First-principles data

[r2SCAN+rVV10 with HSE06 band edges] film of gold(111) on lanthanum scandate (100) (orthorhombic perovskite structure): electron injection barrier = 3.10 eV
[r2SCAN+rVV10 with HSE06 band edges] tetragonal Ta2Ni(211) contact on tetragonal lithium cyanamide (213) (remark: this method failed a lab check: a barrier's change between two metals on one substrate): electron injection barrier = 1.86 eV, hole injection barrier = 3.06 eV
[r2SCAN with HSE06 band edges] nickel/germanium(110): electron injection barrier = 0.579 eV, hole injection barrier = 0.0735 eV [experimental value: Ni on Ge: Schottky barrier for electrons 0.49 eV (300 K, n-type; average where reported values spread)]
[r2SCAN+rVV10 with HSE06 band edges] WSi2N4 monolayer/rhenium(0001) interface (remark: this method failed a lab check: a barrier's change between two contacts, against spectra): electron injection barrier = 0.898 eV, hole injection barrier = 1.80 eV